Computed values

V3Re5 (space group P4/mmm, #123) by PET-OMat-S (machine-learned potential) -> modulus of rigidity (Hill average) 136.0 GPa, aggregate Young's modulus Y (VRH) 351.9 GPa, elastic stiffness c11 464.1 GPa, elastic stiffness c12 188.2 GPa, elastic stiffness c13 199.6 GPa, elastic stiffness c33 460.5 GPa
ordered Ti5Al0.5Ga0.5 (space group C2/m, #12) by PET-OMat-S (machine-learned potential) -> modulus of rigidity (Hill average) 37.27 GPa, aggregate Young's modulus Y (VRH) 99.94 GPa, highest Γ-point phonon frequency of the simulation cell 288.8 1/cm, enthalpy of mixing ΔH_mix from the Cmmm end members Ti5Al and Ti5Ga 0.564 meV/atom, Poisson's ratio ν_H in the Hill approximation 0.341, longitudinal wave velocity of the polycrystalline aggregate 5.714 km s⁻¹
Mg3Pt2Cu (space group Cmmm, #65) by PET-OMat-S (machine-learned potential) -> modulus of rigidity (Hill average) 24.70 GPa, aggregate Young's modulus Y (VRH) 68.41 GPa, Poisson's ratio ν_H in the Hill approximation 0.385, longitudinal wave velocity of the polycrystalline aggregate 3.786 km s⁻¹, speed of sound (shear waves, polycrystal) 1.638 km s⁻¹, elastic-constant Debye temperature T_D 219.4 K
HfZrCN (space group Pmma) by PET-MAD-S 1.6 (machine-learned potential) -> modulus of rigidity (Hill average) 148.1 GPa, aggregate Young's modulus Y (VRH) 365.0 GPa, Poisson's ratio ν_H in the Hill approximation 0.233, longitudinal wave velocity of the polycrystalline aggregate 6.508 km s⁻¹, speed of sound (shear waves, polycrystal) 3.842 km s⁻¹, elastic-constant Debye temperature T_D 549.9 K
YFClI (space group R3m, #160) by SevenNet-l3i5+D3(BJ) (machine-learned potential) -> modulus of rigidity (Hill average) 10.95 GPa, aggregate Young's modulus Y (VRH) 28.45 GPa, elastic stiffness c11 82.40 GPa, elastic stiffness c12 42.37 GPa, elastic stiffness c13 3.04 GPa, elastic stiffness c33 19.62 GPa
In3AuBi4 (space group I-42m) by PET-OMAD-S (machine-learned potential) -> modulus of rigidity (Hill average) 3.67 GPa, aggregate Young's modulus Y (VRH) 10.67 GPa, elastic stiffness c11 41.27 GPa, elastic stiffness c12 37.16 GPa, elastic stiffness c13 38.03 GPa, elastic stiffness c33 44.12 GPa
In4AlGaP4Sb2 (space group P1, #1) by MACE-MPA-0 (machine-learned potential) -> modulus of rigidity (Hill average) 26.97 GPa, aggregate Young's modulus Y (VRH) 70.58 GPa, Poisson's ratio ν_H in the Hill approximation 0.308, estimated Vickers hardness (empirical correlation) 4.073 GPa, longitudinal wave velocity of the polycrystalline aggregate 4.548 km s⁻¹, speed of sound (shear waves, polycrystal) 2.394 km s⁻¹
TiNbCo4Al2 (space group Pmm2, #25) by DFT-PBEsol -> modulus of rigidity (Hill average) 77.05 GPa, aggregate Young's modulus Y (VRH) 203.3 GPa, Poisson's ratio ν_H in the Hill approximation 0.320, longitudinal wave velocity of the polycrystalline aggregate 6.388 km s⁻¹, speed of sound (shear waves, polycrystal) 3.290 km s⁻¹, elastic-constant Debye temperature T_D 472.0 K
Sc2PdAg (space group P4/mmm) by MACE-MPA-0 (machine-learned potential) -> modulus of rigidity (Hill average) 28.95 GPa, aggregate Young's modulus Y (VRH) 77.37 GPa, elastic stiffness c11 106.5 GPa, elastic stiffness c12 65.40 GPa, elastic stiffness c13 64.80 GPa, elastic stiffness c33 107.1 GPa
Ca2Zn2S3Se (space group Pm, #6) by PET-OMat-S (machine-learned potential) -> modulus of rigidity (Hill average) 14.74 GPa, aggregate Young's modulus Y (VRH) 40.01 GPa, Poisson's ratio ν_H in the Hill approximation 0.357, longitudinal wave velocity of the polycrystalline aggregate 4.562 km s⁻¹, speed of sound (shear waves, polycrystal) 2.151 km s⁻¹, elastic-constant Debye temperature T_D 246.0 K
Hg2Cd2S3Te (space group R3m, #160) by PET-OMat-S (machine-learned potential) -> modulus of rigidity (Hill average) 14.82 GPa, aggregate Young's modulus Y (VRH) 40.04 GPa, elastic stiffness c11 66.81 GPa, elastic stiffness c12 32.12 GPa, elastic stiffness c13 31.59 GPa, elastic stiffness c33 78.32 GPa
BaMgInSn2 (space group I-4m2, #119) by SevenNet-0 (machine-learned potential) -> modulus of rigidity (Hill average) 7.81 GPa, aggregate Young's modulus Y (VRH) 21.74 GPa, elastic stiffness c11 46.34 GPa, elastic stiffness c12 21.79 GPa, elastic stiffness c13 29.22 GPa, elastic stiffness c33 47.64 GPa